Simulation summary

crystal; symmetry; system; method; remark; result
TiSi₂ (Strukturbericht C54), (113) twin boundary, W on Si site; -; replacing Si at 0.6 Å from the GB plane, one solute per 0.72 nm² of boundary, axes chosen so that a < b < c; r2SCAN; not checked against measurements; bulk-to-segregation-site energy difference for the solute, substitutional in bulk TiSi₂ as reference (negative = exothermic segregation) -1.08 eV
a-Si₃N₄ slab terminated by NH₂ (4.3 nm⁻²) and NH (4.3 nm⁻²); -; "reaction [C5H7O2]* + MoO2Cl2 → Cl* + [C5H7O2]MoO2Cl at a full inhibitor layer of acetylacetone (enol) (bound by Hacac + NH2* → C5H7O2* + NH3; 3.4 per nm²), A = 1.16 nm², P = 10 Pa"; transition-state theory on HSE06-D3(BJ)//r2SCAN+rVV10; "not checked against measurements; a higher saddle may lie on the way; its edge-sharing tetrahedra may be unusually reactive; one patch of a glass that a learned potential made; the slab has a lower form; with estimated vibrations"; "Arrhenius activation energy of the reaction from the adsorbed state at 400 °C 3.62 eV; base-10 logarithm of the unimolecular rate constant from the adsorbed state in s⁻¹ at 400 °C -13.9; log kb (base 10, backward reaction, s⁻¹) at 400 °C -6.4; lg of the reactive collision probability at the surface at 400 °C -24.8"
m-phase HfO₂ (P21/c) containing gallium at 9.38% and phosphorus at 9.38% of all cations; -; fully relaxed Hf₂₆Ga₃P₃O₆₄ supercell, one special quasi-random structure; LDA; -; "mean static relative permittivity at constant strain 16.8; lowest principal static κ at fixed strain 14.6; intermediate principal value of the clamped static dielectric tensor 16.3; highest principal static relative permittivity at constant strain 19.4"
the aqueous cleavage of the Si-Si bond of SiH3-SiH3 (a cluster model of silicon) by HF; -; 3 further explicit waters, etchant at 1 mol/L, an alternative to the lowest path found, direct path with no adduct; PBE0-D3(BJ)/SMD//B3LYP-D4; this method missed its lab check; free energy of activation ΔG_act (25 °C, max. rise from reactants or any prior minimum) 113.4 kJ/mol
single Sn atom on freestanding GaS monolayer with one S vacancy in the top S layer; -; -; rev-vdW-DF2 on r2SCAN+rVV10 geometries; the same calculation in r2SCAN+rVV10 missed its lab check; "depth of the deepest binding site below the free-atom energy (positive if bound) 2.34 eV; transition-state energy relative to the isolated atom, for passage through the sheet 0.00 eV; lowest-energy-site energy with respect to an adatom on the pristine monolayer -1.49 eV; transition-state energy for passing through the sheet, relative to an adatom on the pristine sheet 0.86 eV"
the aqueous equilibrium [Ga(H2O)6]³⁺ + CH3O3S⁻ ⇌ [Ga(CH3O3S)(H2O)5]²⁺ + H2O; -; ligand, in any protonation state: methanesulfonate; PBE0-D3(BJ)/SMD//B3LYP-D4 with no outer waters; "the same calculation in ωB97M-V/SMD missed its lab check; the method's mean absolute error on like measurements is 8.8 log units"; log K for binding at 25 °C 5.3
gas-phase reaction SbMe2(SiH3) → SbMe2 + SiH3; -; -; a collision-limit estimate on PBE0-D3(BJ); not checked against measurements; "common logarithm of an upper bound on the high-pressure-limit rate constant in s⁻¹ at 200 °C -8.5; common logarithm of an upper bound on the high-pressure-limit rate constant in s⁻¹ at 300 °C -3.9; common logarithm of an upper bound on the high-pressure-limit rate constant in s⁻¹ at 400 °C -0.7"
gas-phase ligand-exchange reaction Zn(C₂H₅)₂ + AlI₃ → Zn(C₂H₅)I + Al(C₂H₅)I₂; -; -; PW6B95-D3(BJ)//ωB97X-D3(BJ); not checked against measurements; enthalpy of reaction at 298 K -52.7 kJ/mol
CuAl; #12; Cu–vacancy pair on the Al sublattice, β = 125°; r2SCAN; "this method missed its lab check on diffusion in compounds; its lowest form is Cu vacancy plus 2 × Cu on Al's site; a lower path may exist; the path runs obliquely to this direction"; "activation energy for migration along [001] 1.57 eV; c-axis diffusion activation energy Q, E_f + Em, stoichiometric composition at 300 °C 2.92 eV; activation energy for c-axis migration, measured from the lowest-lying metastable configuration on the path 1.40 eV"
non-crystalline In–Ga–Zn oxide with [In]:[Ga]:[Zn] = 1:1:2; -; "O atom (bonded to 1 In, 1 Ga and 2 Zn; 3.35 Å from the defect) at an O vacancy (charge 0; the missing O was bonded to 1 Ga and 3 Zn; nearest metals Ga at 1.4 Å, Zn at 1.7 Å, Zn at 2.0 Å, Zn at 2.2 Å and In at 2.9 Å)"; r2SCAN; "such values missed their lab check; a learned potential made the glass"; "C_Q(¹⁷O) 1.79 MHz; EFG asymmetry parameter η 0.79"
MgPd5P; P4/mmm; -; PBEsol; not checked against measurements; "resistivity–mean free path product for transport along a, constant-λ approximation 21.2 ×10⁻¹⁶ Ω m²; product of bulk resistivity and electron mean free path for current along c, with constant mean free path 13.8 ×10⁻¹⁶ Ω m²; ρλ averaged over directions at constant λ 18.0 ×10⁻¹⁶ Ω m²"
Ir(C2H4)Cp adsorbed on Ir(111); -; -; r2SCAN+rVV10//rev-vdW-DF2; the same calculation in rev-vdW-DF2 missed its lab check; formation energy with Ir(s), CH₄(g) and H₂(g) as reference states 6.67 eV
clean Ru(0001) surface; -; "reaction Hf(NMe2)4 → C8H23HfN4* + H* (by C-H scission; Hf(NMe2)4 = tetrakis(dimethylamido)hafnium) at a full inhibitor layer of 1,3-dimethylimidazol-2-ylidene (bound by IMe → C5H7N2* + ½ H2; 3.8 per nm²), 1.57 nm² surface unit cell"; rev-vdW-DF2//r2SCAN+rVV10; "not checked against measurements; a higher saddle may lie on the way"; "ETS relative to the separated reactants 2.46 eV; barrier height measured from the adsorbed state 3.06 eV; increase in TS energy caused by the inhibitor, relative to the uninhibited surface, each at its best site 5.30 eV"
polar orthorhombic (Pca21) Hf0.5Zr0.5O2 with Gd on 3.12% of the cation sites, Ga on 3.12% of the cation sites and compensating vacancies on 1.56% of the O sites; -; stress-free, one quasi-random Hf15Zr15GdGaO63 cell, lowest unconstrained path found for polarization reversal in 32 formula units; r2SCAN+rVV10; not checked against measurements; transition-state energy for polarization switching, relative to the initial polar state 32.4 meV per formula unit
Mo(N(CH3)2)4 adsorbed on Mo/N-terminated β-Mo2N(001); -; -; rev-vdW-DF2; -; "ΔE_ZPE upon adsorption 0.1 eV; net atoms-in-molecules (AIM) charge of the adsorbate -0.69 e; work-function difference between the surface with and without the adsorbate, one adsorbate per 1.62 nm² -0.78 eV; highest harmonic vibrational frequency of the adsorbate 3122 cm^-1"
wurtzite CoO(0001) with 5.7 bridging OH per nm² (a model of native cobalt oxide); -; MoO2Cl2 adsorbed, 1.40 nm² surface unit cell; r2SCAN+rVV10; includes a rearrangement of the surface; "minimum Mo(molecule)–O(surface) distance 1.79 angstrom; minimum O(molecule)–Co(surface) distance 1.95 angstrom; minimum Cl(molecule)–Co(surface) distance 2.32 angstrom; adsorption-induced elongation of the molecule's longest-stretched Mo-Cl bond 17 %; net Bader charge on the adsorbed molecule -0.60 e"
Nb; #229; freestanding NW (wire axis ∥ [111], D = 1.73 nm), longitudinal transport at 300 K, 37 atoms per period; RPBE on rescaled r2SCAN geometries; "not checked against measurements; functionals differ widely on its moments; its moments gain little, and may vanish with more k-points; the k-mesh may miscount a channel"; "ballistic conductance at E − EF = -0.2 eV 27.8 G₀; ballistic conductance at E − EF = -0.1 eV 26.6 G₀; ballistic conductance at E − EF = +0.1 eV 27.1 G₀; ballistic conductance at E − EF = +0.2 eV 24.5 G₀"
two-atom system of uncharged Be and Pb in free space; -; spin-polarized (unrestricted), lowest state found; scalar-relativistic ωB97M-V; unlike r2SCAN's; excess of α over β electrons at an interatomic distance of 0.6 Å 0.00
non-crystalline In–Ga–Zn oxide with [In]:[Ga]:[Zn] = 5:1:3; -; "Ga atom (neighbours O at 1.80, 1.81, 1.82 and 1.96 Å; nearest metal Ga at 3.02 Å; 2.63 Å from the defect) at interstitial H (charge +1; as a hydroxyl; nearest metals Zn at 2.4 Å, In at 2.6 Å, Ga at 2.6 Å, In at 2.8 Å and In at 3.1 Å)"; r2SCAN; "such values missed their lab check; a learned potential made the glass"; "⁷¹Ga quadrupole coupling constant (C_Q) 26.1 MHz; EFG asymmetry parameter η 0.24"
polar orthorhombic (Pca21) Hf₀.₅Zr₀.₅O₂ with Ca on 9.38% of the cation sites and compensating vacancies on 4.69% of the O sites; -; zero external stress, one special quasi-random Zr₁₅Hf₁₄Ca₃O₆₁ cell, domain-wall-free switching with interchange of the spacer and polar layers; PBEsol; "not checked against measurements; a more distorted form of the stress-free polar phase is lower; includes an atom's hop to another site"; "transition-state energy for polarization switching, relative to the initial polar state 8.9 meV per formula unit; energy difference between the reversed and initial states at fixed dopant positions -2.8 meV per formula unit; Psp (half the switching charge along c) 37.2 μC cm⁻²"
fluorinated (111) surface of bixbyite In₂O₃ with 3.4 bridging F atoms per nm², following adsorption of 4.5 HF per nm²; -; removal of one surface atom as H2O(g), surface unit cell of 1.78 nm²; RPBE//r2SCAN+rVV10; "not checked against measurements; a rebuilt layer, which a real surface needn't reach; an upper bound"; energy required for removal at the least strongly held site found, any ligands being taken from the surface 0.51 eV
Sc substituting for Al at the Σ3 (112)[1-10] symmetric tilt grain boundary in L12 Al3Sc; -; solute coverage 0.61 atoms/nm²; PBEsol; not checked against measurements; minimum E_seg with respect to an equivalent bulk Al₃Sc site (negative if bound) -1.70 eV
Pbcn-phase Hf₀.₅Zr₀.₅O₂ with Zn substituting 3.12% of the cations, compensated by O vacancies at 1.56% of O sites; -; fully relaxed Zr₁₆Hf₁₅ZnO₆₃ supercell, one special quasi-random structure; r2SCAN+rVV10; -; "effective CN of O 2.9; mean bond length around O 2.085 angstrom"
gas-phase dissociative ionization e⁻ + SnMe(NMe2)2 → Sn(NMe2)2 + CH3⁺ + 2 e⁻; -; -; ωB97M-V//ωB97X-D3(BJ); not checked against measurements; thermochemical onset at 0 K 10.69 eV
non-crystalline In–Ga–Zn oxide with [In]:[Ga]:[Zn] = 4:2:3; -; "Zn atom (bonded to 4 O; 3.49 Å from the defect) at an O vacancy holding two H (charge +2; as one H on metal and a hydroxyl; the missing O was bonded to 2 In and 2 Ga; nearest metals Ga at 1.8 Å, Ga at 2.2 Å, In at 2.4 Å, In at 2.5 Å and Zn at 3.5 Å)"; HSE06 on r2SCAN geometries; "such values missed their lab check; a learned potential made the glass"; ⁶⁷Zn NQCC (C_Q) 18.8 MHz
non-crystalline Ga-Zn oxide of metal composition Ga:Zn = 1:1; -; "O atom (neighbours Ga at 1.83 Å (which has 2 O), Ga at 1.86 Å (4 O), Ga at 1.93 Å (5 O); 2.95 Å from the defect) at an O vacancy holding one H (charge 0; as H on metal; the missing O was bonded to 2 Ga and 1 Zn; nearest metals Ga at 1.6 Å, Ga at 1.9 Å, Zn at 2.5 Å, Zn at 3.0 Å and Zn at 3.3 Å)"; r2SCAN; "a learned potential made the glass; this form is never the stable one in HSE06"; "Ns↑ − Ns↓ in the atom's PAW sphere 0.005 electrons; p spin population ρp inside the atom's PAW sphere 0.064 electrons"
aqueous reaction H3PO4 + H8O12Si4 (SMILES O[Si]1(O)O[Si](O)(O)O[Si](O)(O)O[Si](O)(O)O1) → Si(OH)2(OP(O)(OH)2)(OSi(OH)2(OSi(OH)2(OSi(OH)3))); -; undissociated solutes at 1 mol L⁻¹ in pure water, no explicit solvent molecules; PBE0-D3(BJ)/SMD//B3LYP-D4; checked against only a few measurements; ΔrG(25 °C) -8.1 kJ/mol
gas-phase dissociative attachment (e + WF₅(NCO) → NCO⁻ + WF₅); -; -; B2GP-PLYP-D3(BJ)//ωB97X-D3(BJ); not checked against measurements; thermochemical onset at 0 K 0.36 eV
Si-doped polar orthorhombic HfO₂ (Pca2₁) with Si on 6.25% of cation sites; -; -3% biaxially strained (001) film, disorder represented by a single Hf₃₀Si₂O₆₄ SQS, concerted polarization flip, polar and spacer layers exchanging roles; PBEsol; "the same calculation in r2SCAN+rVV10 missed its lab check; real films switch at far lower fields"; "intrinsic coercive field for forward switching, from the steepest slope of the energy path 17.0 MV/cm; theoretical intrinsic coercivity from the steepest slope of the polarization-reversal path, backward 16.9 MV/cm"
Si-H-terminated α-cristobalite SiO₂(101) (4.9 groups/nm²); -; reaction Ru(tmm)(CO)3 → Ru(tmm)(CO)2* + CO (Ru(tmm)(CO)3 = tricarbonyl(trimethylenemethane)ruthenium), A = 1.63 nm², P = 10 Pa; transition-state theory on HSE06-D3(BJ)//r2SCAN+rVV10; "r2SCAN+rVV10 missed its lab check on sticking probabilities; a higher saddle may lie on the way"; "log10 of the net turnover frequency in s⁻¹ at 150 °C, neglecting competing reactions -16.4; log10 of the net turnover frequency in s⁻¹ at 250 °C, neglecting competing reactions -13.1; log10 of the net turnover frequency in s⁻¹ at 350 °C, neglecting competing reactions -10.9; log10 of the net turnover frequency in s⁻¹ at 450 °C, neglecting competing reactions -9.2"
MoSi₂; -; [33̄1] step on the (110) surface, C11b structure, unreconstructed, one layer high, from the vicinal (3 2 -3) surface with terraces 5.6 Å wide, for the Mo atom with 8 neighbours within 3.13 Å; PBEsol; -; "z − z_bulk (z along the outward normal of the vicinal surface) -0.10 angstrom; average relative bond-length change Δd/d_bulk -1.5 %; εd − EF (occupied states only) -2.46 eV"
amorphous InGaZnO4 (cooled at 3 K/ps); -; "O atom (bonded to 1 In, 2 Ga and 1 Zn; 2.72 Å from the defect) at interstitial H (charge +1; as a hydroxyl; nearest metals Zn at 2.5 Å, In at 2.6 Å, Ga at 2.9 Å, Zn at 2.9 Å and Zn at 3.1 Å)"; r2SCAN; "such values missed their lab check; a learned potential made the glass; includes a lasting rearrangement of the glass"; "C_Q(¹⁷O) -4.43 MHz; EFG asymmetry parameter η 0.68"